{"formula": "Zr2TiGeO8", "sg": "Pmmm", "xc": "r²SCAN", "remark": "doubtful: the cell and its end members may not have kept one structure", "energy of mixing from Zr3GeO8 and Ti3GeO8 in the Pmmm structure [meV/atom]": 49.09}